DFT results

Fe2CoNi3(010) slab (Cmmm), film 5.2 angstroms in thickness by WC -> near-Fermi-level density of states (DOS, window half-width ≈ 0.2 eV) 1.006 states/eV per atom, max. atomic spin moment ms 3.122 μ_B
RbLiSnBr5Cl (P1) by PBEsol -> excess enthalpy over a mechanical mixture of P312 RbLiSnCl6 and P312 RbLiSnBr6 -0.251 meV per atom
Sc6ZnTe2 (P-62m), substitutional Y on the Sc site (YSc) (12-fold site), 1 out of 18 by HSE06 -> substitution energy 0.31 eV
Co3NiCu2 (P-6m2), (11-20) surface, 6.2 Å film by r²SCAN -> near-Fermi-level density of states (DOS, window half-width ≈ 0.2 eV) 0.726 states/eV per atom, electron spin polarization in an energy window around EF -58.18 %, max. atomic spin moment ms 2.096 μ_B
double perovskite Sr2AlTaO6 (Fm-3m), Sb substituting for Al, 1 in 4 by HSE06 -> calculated largest eigenvalue gap in the neighborhood of the Fermi level 2.783 eV, calculated energy separation between the highest filled and lowest empty states 2.783 eV
CaAuAs, (11-20) thin film, approximately 11 Å thick, indexed in the ordered unit cell, with Bi on the outermost As sites by vdW-DF3-opt2 -> near-Fermi-level density of states (DOS, window half-width ≈ 0.2 eV) 0.294 states/eV per atom
ScInS2(11-20) slab (P6_3/mmc), film 9.2 angstroms in thickness by r²SCAN -> calculated minimum direct band gap 1.304 eV
Hf2RuZn(110) slab (P4/mmm), film 6.8 angstroms in thickness by HSE06 -> work function Φ 4.29 eV
GaAlSb2 (I-42d) by r²SCAN -> a-axis lattice constant 6.162 Å, lattice constant c 12.29 Å
Mn4Co8Pb3Sb (Pm-3m) by PBEsol -> magnetization M 1.32 μB/atom
ScBi3Sb2Te9 (P3m1), Pb substituting for Bi (site 3 of 3), 1 in 9 by r2SCAN+D3(BJ) -> a-axis lattice constant 4.294 Å, lattice constant c 31.21 Å, mean distance between the dopant and its 6 nearest neighbours 3.227 Å, atomic volume change ΔΩ/Ω0 -0.601 %
2H ε-GaSe, substitutional Au on the Se site (AuSe) (site 2 of 2), 1 out of 16 by r2SCAN+D3(BJ) (remark: doubtful: the moment doesn't fit the electron count, so bands are partly filled on this k-mesh) -> total spin moment per cell 0.778 μ_B, max. atomic spin moment ms 0.090 μ_B
TlSe-type KInS2 (I4/mcm) by PBEsol -> Debye temperature derived from elastic moduli 232.5 K
Ag3BrI2(010) slab (Imm2), film 13.5 angstroms in thickness by r²SCAN -> average nearest-neighbor distance 2.738 Å, slab thickness between the outermost nuclei 11.60 Å, closest atom–atom distance 2.673 Å
Sc3SnO (Pm-3m), neutral Sn vacancy (VSn), pure-element reservoirs, 35-atom supercell by MACE-MPA-0 (machine-learned potential) -> E_f 3.39 eV
W2Sn2S7Se (Cm), neutral S vacancy (VS) (site 2 of 5), 36-atom host supercell by HISS -> near-Fermi-level density of states (DOS, window half-width ≈ 0.4 eV) 0.183 states/eV per atom